Calculated properties

Compound; Symmetry; Case; Theory; HSE06 rms displacement of Sn along one axis at 0 K [Å]; HSE06 rms displacement of Sn along one axis at 298 K [Å]
La2ZnSnO6; P21/c; element: Sn; harmonic phonons in HSE06 (as a correction to r2SCAN's); 0.0297; 0.06